Within r²SCAN+rVV10, vanadium incorporated on the molybdenum sublattice in monoclinic Tl2MoO4 [C2] (1/4 substitution) is found to have a substitution energy of 0.29 eV.
A thin film exposing the (110) face of LaYInGa (around 8 angstroms thick, outermost indium swapped out for thallium) was studied in HSE06, where its vacuum work function equals 3.46 eV.
Within PET-OMat-S (machine-learned potential), ZnTa2O6 [C2] is found to have an isotropic shear modulus μ (Hill approximation) of 50.53 GPa, an E_Hill of 129.6 GPa, a Γ-point frequency of the computational cell's topmost phonon branch of 858.7 cm-1, a ν (Hill average) of 0.282, an isotropic aggregate VP of 4.721 km/s and a vt (polycrystal) of 2.601 km/s.
cubic Mn3Co8Si5 [Pm-3m] was studied in PBEsol, where its largest local magnetic moment (spin contribution) equals 3.034 Bohr magnetons.
A (11-20)-oriented surface of trigonal InCdTiCl6 [P312] (t_film = 6.6 Å) was studied in PET-OMat-S (machine-learned potential), where its surface energy σ equals 0.08 J m-2.
Within r²SCAN, the (10-10) surface of Ni3Cu5In4 [P-3m1] (7.4 Å film) is found to have an avg. NN distance rNN of 2.524 Å, a separation of the film's two opposite outermost atomic planes of 6.180 Å and a min. internuclear distance of 2.446 Å.
Within v2-sregTM, a (001)-oriented surface of tetragonal Cr3Mn4 [I4/mmm] (t_film = 9.7 Å) is found to have a DOS near EF (about ±0.2 eV) of 1.118 states/eV per atom.
orthorhombic Ir4Co2Ru3 [Immm] was studied in HSE06 (remark: doubtful: it includes the strain energy of another functional's geometry), where its mixing energy relative to Ir4Co5 and Ir4Ru5 in the I4/mmm structure equals 211.9 meV/atom.
Within r²SCAN, a (100)-oriented surface of orthorhombic V3C [Pmmn] (t_film = 8.3 Å) is found to have a DOS near EF (about ±0.2 eV) of 0.695 states/eV per atom and a spin polarisation in the vicinity of the Fermi level of -15.26 %.
Within r²SCAN, rhombohedral B5PAs3Sb [R3m] is found to have an atomic volume of 14.1 A^3/atom.
Within HSE06, a neutral oxygen monovacancy (V_{O}) in rhombohedral HCoO2 [R-3m] (64-atom host supercell) is found to have a calculated maximum bandgap in the neighbourhood of the Fermi energy of 2.884 eV and a calculated energy gap between occupied and unoccupied states of 2.884 eV.
Copper incorporated on the nickel sublattice (Cu_{Ni}) (site 1 of 3) in hexagonal CrNi7 [P-6m2] (1/21 substitution) was studied in r²SCAN (remark: doubtful), where its total spin magnetic moment of the cell equals 19.95 Bohr magnetons.
Lanthanum incorporated on the scandium sublattice (La_{Sc}) (site 2 of 2) in orthorhombic Sc2S3 [Fddd] (1/16 substitution) was studied in HSE06, where its substitution energy equals 0.10 eV.
Within r²SCAN, arsenic incorporated on the bismuth sublattice (As_{Bi}) (site 2 of 2) in rhombohedral MgFeBi2O6 [R3] (1/8 substitution) is found to have a DOS near EF (about ±0.4 eV) of 0.095 states/eV per atom, a spin polarisation in the vicinity of the Fermi level of 91.28 %, a total spin magnetic moment of the cell of 18 Bohr magnetons and a largest local magnetic moment (spin contribution) of 3.966 Bohr magnetons.
A freestanding sheet of monoclinic Ta4WSe10 [Cm] (number of layers: 2) was studied in MS-B86bl, where its vacuum work function equals 5.25 eV.
Within r²SCAN, α-Zn3BPO7 is found to have a CBM effective mass of 0.44 m0.